1. tetragonal Mg₂NbPd₃ [P4/mmm]: GGA-PBEsol frequency of the lowest Γ-point optical mode (negative values denote imaginary frequencies) 83.68 cm⁻¹
2. orthorhombic FHOZn [Pmn2₁]: DD-r²SCANH computed E_gap 7.1 eV; vs experimental value: FHOZn (Pna21): optical gap = 3.6 eV (298 K, direct transition assumed in Tauc analysis, UV-Vis Tauc plot)
3. InAl3PSb3 [R3m]: B3PW91 computed E_gap 1.3 eV
4. orthorhombic Co₆PbSn₂Zn₃ [Immm]: TM net magnetic moment μ 0.2 Bohr magnetons per atom